First-principles data

According to r²SCAN, Ta3Nb3Si4 (Amm2) has an electronic density of states near the Fermi level (within about 0.2 eV) of 0.579 states/eV per atom.

At the GGA-PBE level, In2ScAlN4 (#8) (uniaxial [100] strain of +2%, laterally clamped) shows a conduction-band effective mass of 0.17 m_e.